Calculated properties

| Crystal | System | Theory | Remark | s-orbital spin population in the atom's PAW sphere [electrons] | p-electron spin moment of the atom within its PAW sphere [electrons] |
|---|---|---|---|---|---|
| amorphous phase of InGaZnO4 (270 K/ps quench) | O atom (neighbours Ga at 1.82 Å (which has 3 O), Ga at 1.84 Å (4 O), Zn at 1.99 Å (4 O); 3.02 Å from the defect) at an O vacancy (charge +1; the missing O was bonded to 1 In, 1 Ga and 1 Zn; nearest metals Zn at 1.7 Å, Ga at 2.1 Å, In at 2.5 Å, Ga at 3.2 Å and Ga at 3.5 Å) | r2SCAN | a learned potential made the glass; this form is never the stable one in HSE06 | 0.002 | 0.055 |